Simulation summary

compound & space group & case & theory & remark & result \\
\hline
(1 0 2)-oriented Cd3ZnTe4 surface & #121 & outermost layer Te, subsurface Cd3ZnTe2 & r²SCAN+rVV10 & - & outward relaxation of surface Te atoms relative to the slab center 0.22 Å \\
(0 1 0)-oriented Y3Cu2 surface & #65 & outermost layer Y, subsurface Y and Cu & r2SCAN & - & work function Φ 2.74 eV \\
Y6TaO12 & R-3 & Ta and Y on each other's sites, charge: 0 & r2SCAN & - & formation energy of a close antisite pair 1.17 eV \\
Hf3Zn3N & #227 & dilute O incorporated on the N sublattice & r2SCAN & with a chemical potential of -3.96 eV for the replaced atom & ΔH_sol (elemental solute reference) -5.23 eV \\
cubic Sc2O3 & - & interstitial Si atom & r²SCAN with HSE06 band edges & - & number of unpaired electrons per defect of charge +4 0.00; number of unpaired electrons per defect of charge +2 0.00; number of unpaired electrons per defect of charge 0 0.00; number of unpaired electrons per defect of charge -1 1; number of unpaired electrons per defect of charge -2 0.00 \\
(1 0 1)-oriented Cu2InAlSe4 surface & #82 & outermost layer Cu, subsurface Se and Cu, from the bulk band edges & r2SCAN & - & CBM depth below vacuum 4.45 eV \\
(0 1 0)-oriented Li3NbO4 surface & #13 & outermost layer Li, subsurface LiO2, from the bulk band edges & HSE06 & - & CBM depth below vacuum 1.91 eV \\
Y4C7 & P21/c & B on C's site, site 4e at 0.3 0.65 0.24 & r²SCAN with HSE06 band edges & further charges may be stable & (+3/-1) thermodynamic transition level above the valence band edge 0.01 eV; (+3/-1) thermodynamic transition level below the conduction band edge 1.17 eV \\